First-principles data

Rb3VO(CO3)(O2)2 in Cm was studied in r²SCAN+rVV10, where its density equals 3.56 g/cm³, its formation energy ΔEcp relative to the most competing phases equals 47 meV/atom and its E_coh per atom equals 4.76 eV/atom.